crystal, symmetry, theory, remark, enthalpy of formation [eV/atom], experiment
monoclinic SrSnS₂ (strontium tin sulfide), #14, DFT (PBE), doubtful: it includes the strain energy of another functional's geometry, -1.24, -
orthorhombic Ba₄AuMnO₆ (barium gold manganese oxide), #63, PBE+U, -, -2.39, -
tetragonal CoVSi₂ (cobalt vanadium silicide), #123, PET-OMat-S (machine-learned potential), -, -0.34, -
trigonal Ru₂ZrN₃ (ruthenium zirconium nitride), #164, DFT (PBE), -, 0.11, -
monoclinic InGaAl₂S₆ (indium gallium aluminum sulfide), #8, DFT (PBE), doubtful: it includes the strain energy of another functional's geometry, -0.77, -
trigonal AgAuBr₂ (silver gold bromide), #156, PBE+D3(BJ), -, -0.17, -
tetragonal CoS (cobalt sulfide), #129, r²SCAN+rVV10, doubtful: it includes the strain energy of another functional's geometry, -0.43, CoS (α): formation enthalpy -19.3 kcal/mol (298 K)
hexagonal GeIr₆Si₂, #174, DFT (PBE), -, -0.21, -